DFT results

Within r2SCAN, the (10-10) surface plane of trigonal platinum bismuth telluride (Pt3Bi4Te2) in P31m, no. 157 (6.1 Å thick film) is found to have a surface energy of 0.6 J/m^2.
Within LDA, the (110) surface plane of tetragonal sodium gallium oxide (NaGaO2) in I-42d, no. 122 (5.5 Å thick film) is found to have a surface energy of 1.4 J/m^2.
The (100) surface of In2Ga3AsSb4 in Imm2 (6.6 Å film) was studied in WC (remark: doubtful: it includes the strain energy of another functional's geometry), where its surface energy equals 0.5 J/m^2.
The (001) surface plane of monoclinic SrCu2In5 intermetallic in C2/m, no. 12 (12.1 Å thick film) was studied in PET-MAD-S 1.6 (machine-learned potential), where its surface energy equals 0.7 J/m^2.
Within HSE06, the (11-20) surface of Hf2GaN in R-3m (9.5 Å film) (remark: doubtful: it includes the strain energy of another functional's geometry) is found to have a surface energy of 2.0 J/m^2.
Within PET-OMat-S (machine-learned potential), the (0001) surface of CoAl3 in P63/mmc (3.7 Å film) is found to have a surface energy of 1.5 J/m^2.
The (100) surface plane of tetragonal CaMg2Cu4 intermetallic in I4/mcm, no. 140 (7.7 Å thick film) was studied in PBEsol, where its surface energy equals 1.1 J/m^2.
The (010) surface of BiSeI in Pnma (6.3 Å film) was studied in PET-MAD-S 1.6 (machine-learned potential), where its surface energy equals 0.4 J/m^2.
The (100) surface of NbRu5 in Cmmm (5.7 Å film) was studied in PBEsol, where its surface energy equals 3.4 J/m^2.
The (100) surface of Zr2PtGa2 in P4/mbm (16.2 Å film) was studied in HSE06 (remark: doubtful: it includes the strain energy of another functional's geometry), where its surface energy equals 2.1 J/m^2.
Within WC, the (11-20) surface plane of trigonal AlBNP in P3m1, no. 156 (6.3 Å thick film) (remark: doubtful: it includes the strain energy of another functional's geometry) is found to have a surface energy of 1.4 J/m^2.
The (100) surface plane of orthorhombic V3Ru5 intermetallic in Pbam, no. 55 (10.4 Å thick film) was studied in HSE06 (remark: doubtful: it includes the strain energy of another functional's geometry), where its surface energy equals 3.4 J/m^2.